crystal	space group	case	theory	remark	result
Pd2AgZn6	P-62m	(10-10) surface, 6.4 Å film	r2SCAN	-	density of states within about 0.2 eV of the Fermi level 0.383 states/eV per atom
La2Ni2In	P4/mbm	(100) surface, slab thickness = 3.8 Å	r2SCAN	doubtful	work function 2.39 eV
SrPtSb	P-6m2	(11-20) surface, slab thickness = 4.5 Å	HSE06	doubtful: it includes the strain energy of another functional's geometry	surface energy 0.73 J/m²
SrW4O12	Im-3m	neutral native O interstitial (O_{i}), 34-site supercell, all Δμ = 0 relative to the elemental phases	HSE06	doubtful: it includes the strain energy of another functional's geometry	formation energy 5.85 eV